Calculated properties

* zircon-type ZrSiO4, N atom occupying an O lattice site, charge +3, spin 1, about C1 symmetry: HSE06 (remark: such values missed their lab check; this charge is never the stable one; a lower, rearranged state exists; not corrected for spin contamination) spin-spin contribution to the zero-field splitting D 45480 MHz, spin-spin ZFS parameter abs(ESS) 262 MHz